Calculated properties

monoclinic Mo2SSe2Te (space group Cm, #8), 2D form, layer count 1 | PET-OMat-S+D3(BJ) (machine-learned potential) | energy of formation -0.55 eV/atom
SnAt2 (space group P63mc) | rVV10 | energy of formation -0.60 eV/atom
monoclinic Mg2Ge2Se3Te3 (space group Cm, #8) | WC (remark: doubtful: it includes the strain energy of another functional's geometry) | energy of formation -0.36 eV/atom
tetragonal Ti2NiPtAl10 (space group I4/mmm, #139) | LDA (remark: doubtful: it includes the strain energy of another functional's geometry) | energy of formation -0.49 eV/atom
CaMg5Se6 (space group C2/m) | PBEsol | energy of formation -1.38 eV/atom
hexagonal Ta4Mo3 (space group P6/mmm, #191) | rev-vdW-DF2 (remark: doubtful: it includes the strain energy of another functional's geometry) | energy of formation 0.00 eV/atom
orthorhombic Cr3CN (space group Cmcm, #63) | AM05 (remark: doubtful: it includes the strain energy of another functional's geometry) | energy of formation -0.36 eV/atom
Al2B4SbAs5 (space group Cm) | PBEsol | energy of formation 0.11 eV/atom